Computed values

substitutional C on the Si site with added H near the SiO2/4H-SiC{0001} interface, in the 4H-SiC, 3.2 Å away from interface 1 with SiO2, Si face (0001) by DFT (r2SCAN) (remark: one site in one model; the passivant doesn't stay bonded at the defect; the same calculation in HSE06 missed its lab check) → transition level above valence band of 4H-SiC (+1/0) 1.10 eV, transition level above valence band of 4H-SiC (0/-1) 1.82 eV
near-interface hydrogen interstitial in Al2O3/4H-SiC(0001), 2.0 Å into the amorphous Al2O3 from interface 1, the Si face, (0001), of 4H-SiC against Al2O3, bonded to 1 O at charge +1, bonded to 2 Al at charge -1 by DFT (r2SCAN) (remark: one site in one model; the same calculation in HSE06 missed its lab check) → transition level above valence band of 4H-SiC (+1/-1) 1.87 eV